compound & symmetry & case & functional & remark & result \\
\hline
ordered Ba$_{0.25}$Ca$_{0.75}$Al$_2$ & Cm & neutral Al vacancy (VAl) (site 1 of 6), 36-atom cell, chemical potentials of the pure elements & r2SCAN & - & formation energy 0.88 eV \\
BiIn$_2$Se & C2/m & - & PBEsol & - & volume 27.3 Å³/atom \\
Ag$_2$AuIn & P3m1 & - & PBEsol & doubtful & density of states within about 0.2 eV of the Fermi level 0.253 states/eV per atom; mean Fermi velocity 11.30 10⁵ m/s \\
CuAl2O4 & Fd-3m & Cl substituting for O, 12.5% Cl & TASK & - & density of states within about 0.4 eV of the Fermi level 0.252 states/eV per atom; spin polarisation near the Fermi level -80.27 %; net spin moment of the cell 1 μB; largest spin moment on one atom 0.447 μB \\
ordered W$_{0.5}$Mo$_{0.5}$S$_{0.5}$Se$_{1.5}$ & P2$_1$/m & two-dimensional (2D) nanosheet, 2-layer & rev-vdW-DF2 & - & electron affinity 3.97 eV \\
Al$_3$Co$_2$Hf$_3$Rh & - & film, in (10$\bar{1}$0) orientation,, ca. 12 Å thick, in the ordered crystal's own setting, outermost Hf sites occupied by Zr & PBEsol & - & work function 3.89 eV \\
O$_4$VZn$_2$ & C2/m & (100)-oriented surface, 10.2 Å thick layer & PBEsol & - & electron affinity 4.37 eV \\
SrPtSn3 & Fmm2 & - & r2SCAN & - & density of states within about 0.4 eV of the Fermi level 0.315 states/eV per atom \\